First-principles data

Ta3Au (P4/mmm) by rSCAN (remark: doubtful: it includes the strain energy of another functional's geometry) -> E_form -0.04 eV/atom
VCoSi (P63/mmc) by rSCAN -> D(E) averaged from about 0.4 eV below to about 0.4 eV above E_F 0.978 states/eV per atom
IrGe (P63/mmc) by r²SCAN -> optical reflectance for 589 nm light 65.54 %, refractive index n (λ = 589 nm) 2.130, imaginary refractive index (589 nm) 3.864, refractive index n (λ = 193 nm) 2.335, imaginary refractive index (193 nm) 2.712
1T-MnSe2 (P-3m1) by PBEsol+DMFT -> calculated bandgap 0.00 eV
Ni3GeTe2, sheet, two layers, turned 180°, Te over Ge by HSE06+D3(BJ) -> calculated bandgap 0.00 eV
AgAuAl2S4 (P3m1), 1 + 1 superlattice by r²SCAN -> E_form -0.78 eV/atom
UCo2Ni2Sn (Imm2), 1 + 1 superlattice by HSE -> calculated bandgap 0.00 eV
TaTi (P-3m1), 2 + 2 superlattice by r²SCAN -> density 10.62 g cm⁻³, average nearest-neighbor distance ⟨d_NN⟩ 2.882 Å, a 2.908 Å, lattice constant c 9.778 Å, average distance d_avg from Ti to the 12 nearest atoms 2.912 Å, average distance d_avg from Ta to the 12 nearest atoms 2.961 Å
ordered MgGe0.5Si0.5N2 (I-4) by PET-OMat-S (machine-learned potential) -> E_form -0.90 eV/atom
Hf2ZrTaW4Si4 (Amm2), 1 + 1 superlattice by PET-OMat-S (machine-learned potential) -> arithmetic mean of the Voigt and Reuss shear moduli 101.9 GPa, VRH-averaged elastic modulus E 261.8 GPa, Poisson's ratio (Hill) 0.284, polycrystalline longitudinal sound velocity 5.156 km s⁻¹, v_t (polycrystal) 2.831 km s⁻¹, Debye characteristic temperature from elastic data 372.3 K
NaPoSeS (I-4m2), 1 + 1 superlattice by PET-MAD-S 1.6 (machine-learned potential) -> Debye characteristic temperature from elastic data 224.8 K
La2AgAuIn6 (P4mm), 2 + 2 superlattice by r²SCAN -> density 8.270 g cm⁻³, average nearest-neighbor distance ⟨d_NN⟩ 2.859 Å, a 4.582 Å, lattice constant c 24.32 Å, average distance d_avg from Au to the 5 nearest atoms 2.749 Å, average distance d_avg from Ag to the 5 nearest atoms 2.750 Å